Calculated properties

## Li₂YScSeS₃ (Pm)
r2SCAN results
ΔE_f: -2.04 eV/atom

## IrPt₄ (I4/m), +2% axial strain along [110] at fixed cross-section
MACE-MPA-0 (machine-learned potential) results
remark: without LO-TO splitting
highest phonon wavenumber at q = 0 (without LO–TO splitting): 153 cm-1